Calculated properties

| Formula | Space group | System | Functional | Fraction of bulk bonds broken in the ideal cut (bond cutoff 3.18 Å) [%] | Undercoordinated atom fraction (as cut, before relaxation) [%] |
|---|---|---|---|---|---|
| Ru2Al3 | I4/mmm | free-standing 1.34 nm diameter [100] nanowire, 32 atoms per repeat, as Al19Ru13 | r²SCAN | 19 | 62 |